Simulation summary

Crystal  Space group  Theory  Result
Li2CoCrS4  C2/m, monoclinic  r²SCAN  electron density of states mass 2.2 m_e; effective density of conduction states at 300 K 8e+19 per cm³; distance to the next conduction band of its spin 0.00 eV; hole mass 3.1 m_e; hole density of states mass 7.8 m_e; effective density of valence states at 300 K 5.4e+20 per cm³
Ho5ErN6  C2/m  r²SCAN  electron density of states mass 0.56 m_e; effective density of conduction states at 300 K 1.1e+19 per cm³; distance to the next conduction band 1.59 eV; hole mass 0.46 m_e; hole density of states mass 1.2 m_e; effective density of valence states at 300 K 3.1e+19 per cm³